Calculated properties

compound & theory & remark & highest occupied level relative to the bulk valence band maximum [eV] & lowest empty level relative to the bulk CBM [eV] \\
\hline
Σ9 (114)[1-10] symmetric tilt grain boundary in diamond-cubic Si & DFT-PBEsol & from thin grains and few k-points, so it can be tenths of an eV off; a lower structure may exist; may depend on the cell's size & -0.22 & 0.16 \\